Computed values

Crystal; Space group; Case; Method; Mean distance from W to its 4 nearest neighbours [Å]; Mean distance from Mo to its 4 nearest neighbours [Å]
monoclinic Ba2MoWO8; P2/c; superlattice with a 2 + 2 repeat; r2SCAN meta-GGA; 1.793; 1.776